DFT results

Task: estimate the GGA-PBEsol result for Co_Cu in hcp copper (1/36 substitution).
Answer: substitution energy 0.60 eV